Calculated properties

1. GaTeI in #58, gap: own, wavelength: 2000, thickness: 500: r²SCAN+rVV10 with independent particles and r²SCAN+rVV10's gap, at 2000 nm refractive index n at 2000 nm (below the direct band gap) 2.76, optical birefringence at λ = 2000 nm (provided ħω is below the direct bandgap) 0.234
2. Ba2NbN3 in #36: r²SCAN+rVV10 formation energy from the elements -1.26 eV atom⁻¹
3. CdReCO6 in #2: r²SCAN, of the electrons alone, at long wavelengths RI 1.668, birefringence magnitude 0.116
4. Nb2MoSn in #131: r²SCAN, from the optical spectrum intraband plasma energy ħω_p 2.49 eV
5. La2GeI2 in #166: rev-vdW-DF2 calculated minimum direct band gap 0.36 eV
6. Ac2Br3ClF2 in #156: r²SCAN+rVV10 atomic volume 27.9 Å³ per atom
7. LiZnGa in #63: r2SCAN total magnetic moment per atom 0.00 μB/atom
8. CsRh2Si2 in #139: r2SCAN atomic volume 24.4 Å³ per atom
9. Ac2Cu in #166: PBE total magnetic moment per atom 0.00 μB/atom
10. HfTiCu in P4/nmm: r²SCAN+rVV10 calculated VBM–CBM gap 0.00 eV
11. Mo2Ir2C in R-3m: r2SCAN total magnetic moment per atom 0.00 μB/atom
12. BaMg2In2 in I4/mmm: r2SCAN total magnetic moment per atom 0.00 μB/atom